Simulation summary

RPBE run on Ta at the Σ9 (221)[1-10] symmetric tilt grain boundary in fcc Ir, one solute atom per 0.89 nm² (remark: the same calculation in r2SCAN missed its lab check) finished: segregation energy from a substitutional site in bulk Ir (negative if bound) (most stable site) = -0.24 eV